With HSE06 + spin-orbit coupling, we obtain for conduction electrons in Sr4SbAsO (I4mm, #107) a highest power factor over relaxation time (300 K) of 2.6 ×10¹⁰ W/(m K² s), a highest power factor over relaxation time (600 K) of 6.9 ×10¹⁰ W/(m K² s) and a highest power factor over relaxation time (900 K) of 15 ×10¹⁰ W/(m K² s).
With r2SCAN+rVV10, we obtain for UOBr3 (P4_2/mnm, #136) (T = 300 K) a cubic forces at classical thermal displacements percent of harmonic of 19, a four phonon percent of heat carrying phonons scattering of 16 and a tunnelling percent of conductivity of 5.
With r2SCAN+U and HSE06, we obtain for NaNi(SO4)F·2H2O (P2_1/m, #11) a highest polar longitudinal frequency of 3634 cm-1.
With r2SCAN, we obtain for Al2Se4O11 (Pc, #7) (T = 300 K) a lattice thermal conductivity (a) of 3.8 W/(m K), a lattice thermal conductivity (b) of 3.1 W/(m K) and a lattice thermal conductivity (c) of 3.7 W/(m K).
With r2SCAN+rVV10, we obtain for La2SrSe4 (I-42d, #122) a formation energy of -2.38 eV/atom.
Calculations on Ca3P2 (C2/m, #12) with r2SCAN+rVV10 and r2SCAN yield a strongest Raman line of 253 cm-1, a strongest Raman line percent of area of 20, a strongest Raman line efficiency of 300 ×10⁻⁹ per cm per sr, a total Raman efficiency of 1500 ×10⁻⁹ per cm per sr and a mean electronic permittivity of 6.33.
Calculations on GaKCl4 (Pnna, #52) (T = 300 K) with r2SCAN+rVV10 yield a frequency below which heat is carried in 100 nm grains (50%) of 29 cm-1 and a frequency below which heat is carried in 100 nm grains (90%) of 109 cm-1.
Calculations on C4H7InO5 (Cmcm, #63) with HSE06 yield an electronic permittivity of 2.37, a refractive index of 1.54, a birefringence of 0.094, a reflectance below the gap of 0.045 and an electronic polarisability of 12.9 Å³ per formula unit.